HSE06 predicts that Ta₂VMo in Fm-3m has a B0 of 226 GPa.

PBEsol predicts that Fe₂Mn₃Ni in C2/m (remark: not the ground state; doubtful) has a B0 of 234 GPa.